Simulation summary

maricite-type VMgAgO$_{4}$, neutral Va$_\text{O}$, Wyckoff position 8d at (0.11, 0.55, 0.68), in the O-rich limit
functional: r2SCAN
ΔE$_{f}$: 4.24 eV